{"formula": "LiBSe₂", "sg": "I4̄2d, #122", "case": "at 4.5 gigapascals", "xc": "r2SCAN", "volume [Å³/atom]": 17}
{"formula": "WMo₂", "sg": "P1̄, #2", "xc": "HSE06", "volume [Å³/atom]": 16}
{"formula": "L12 PtNi₃", "sg": "Pm3̄m, #221", "case": "biaxially strained by +2% in the (110) plane", "xc": "HSEsol", "remark": "doubtful: the cells may be in different spin or electronic states, so their differences needn't come from the stated change", "volume [Å³/atom]": 12}
{"formula": "MoPt", "sg": "Pmma", "case": "-0.5% uniaxial strain along [001]", "xc": "HSE06", "volume [Å³/atom]": 15}